First-principles data

hexagonal SnAg<sub>3</sub> (space group P6<sub>3</sub>/mmc, #194) was studied in r²SCAN+rVV10, where its formation energy per atom equals 0.00 eV per atom. Experiment gives SnAg3 (ε, Pmmn) a formation enthalpy of -16.7 kJ/mol, or -0.0433 eV/atom (298 K, nominal composition Ag0.744Sn0.256, tin solution calorimetry).
Within r²SCAN+rVV10, cubic InHf<sub>3</sub>C (space group Pm-3m, #221) is found to have a formation energy per atom of -0.57 eV per atom.
CoNi2 (space group Immm) was studied in OFR2, where its formation energy per atom equals -0.02 eV per atom.
MnCN2 (space group R-3m) was studied in r2SCAN meta-GGA, where its formation energy per atom equals -0.31 eV per atom.
rhombohedral nitric acid monohydrate (space group R3, #146) was studied in r²SCAN+rVV10, where its formation energy per atom equals -0.73 eV per atom.
orthorhombic V<sub>4</sub>KO<sub>10</sub>F (space group Cmc2<sub>1</sub>, #36) was studied in r2SCAN meta-GGA, where its formation energy per atom equals -2.53 eV per atom.
CuTe5 (space group C2/m) was studied in rev-vdW-DF2, where its formation energy per atom equals 0.02 eV per atom.
tetragonal HfGeTe (space group P4/nmm, #129) was studied in r²SCAN+D4, where its formation energy per atom equals -0.77 eV per atom.